{"formula": "chalcostibite copper antimony disulphide", "sg": "Pnma", "case": "at 3 GPa", "xc": "HSE06 hybrid DFT", "average electron effective mass [m_e]": 0.61}
{"formula": "tetragonal LiAu7", "sg": "I4/mmm", "xc": "DFT-LDA", "remark": "doubtful: it includes the strain energy of another functional's geometry", "ΔH_f [eV/atom]": -0.17}
{"formula": "trigonal AgCu3Pt4Sb8", "sg": "P-3m1", "xc": "MACE-MPA-0 (machine-learned potential)", "mean atomic volume [Å^3/atom]": 21.5}
{"formula": "orthorhombic HgTi2Zr2", "sg": "Cmmm", "xc": "r2SCAN+SOC", "average DOS within approximately ±0.2 eV of the Fermi level [states/eV per atom]": 1.125}
{"formula": "cubic Al7Ti", "sg": "Fm-3m", "xc": "DFT-LDA", "calculated energy gap [eV]": 0.00}
{"formula": "rhombohedral ordered PbS0.25Se0.75", "sg": "R-3m", "case": "on the lattice of Ba4SSe3", "xc": "HSE06 hybrid DFT", "calculated direct gap E_g,dir [eV]": 1.388}
{"formula": "tetragonal GaMnGe", "sg": "P4/nmm", "case": "spins ferromagnetic", "xc": "r2SCAN meta-GGA", "average DOS within approximately ±0.4 eV of the Fermi level [states/eV per atom]": 0.454, "spin polarization near E_F [%]": -20.13, "largest atomic spin magnetic moment [μB]": 3.315, "lab value": "GaMnGe (Cu2Sb type, P4/nmm): ordered moment 1.66 μB (for Mn, M(I) site)"}
{"formula": "TiGeO4", "sg": "I-4", "xc": "r2SCAN meta-GGA", "density ρ [g/cm3]": 2.490, "lattice parameter c [Å]": 8.072, "average distance from the Ti site to its 4 nearest neighbors [Å]": 1.803}
{"formula": "tetragonal GaIn4Au3Ba2", "sg": "P-4m2", "xc": "r2SCAN+rVV10", "average DOS within approximately ±0.2 eV of the Fermi level [states/eV per atom]": 0.514}
{"formula": "cubic Zn3PdBa", "sg": "Pm-3m", "case": "at 2 GPa", "xc": "HSEsol", "average DOS within approximately ±0.2 eV of the Fermi level [states/eV per atom]": 0.339}
{"formula": "trigonal ReMoNb2Se8", "sg": "P3m1", "xc": "r2SCAN+rVV10", "density ρ [g/cm3]": 7.095, "⟨d_NN⟩ [Å]": 2.558, "a [Å]": 3.408, "lattice parameter c [Å]": 25.59, "average distance from the Se site to its 3 nearest neighbors [Å]": 2.559}
{"formula": "monoclinic Ag2Sb2MnSe6", "sg": "C2/m", "xc": "r2SCAN meta-GGA", "longitudinal wave velocity of the polycrystalline aggregate [km/s]": 3.505, "polycrystalline transverse sound velocity [km/s]": 1.839, "Debye temperature from elastic wave velocities [K]": 212.5}
{"formula": "tetragonal In2LiAgTe4", "sg": "I-4", "xc": "PET-OMat-S+D3(BJ) (machine-learned potential)", "lowest zone-centre optic mode frequency (negative when imaginary) [1/cm]": 27.95}
{"formula": "trigonal Al2MgGeO6", "sg": "P-3m1", "case": "-0.8% biaxial strain in the (0001) plane", "xc": "QSGW", "calculated energy gap [eV]": 4.23}
{"formula": "hexagonal Pt3V", "sg": "P6_3/mmc", "xc": "HSE06 hybrid DFT", "Debye temperature from elastic wave velocities [K]": 244.3}
{"formula": "orthorhombic SnAg2SSe2", "sg": "Cmc2_1", "case": "+1.12% shear strain between [010] and [100]", "xc": "DFT (PBEsol)", "strain-induced change in total energy [meV/atom]": 0.125, "τ_shear [GPa]": 0.138}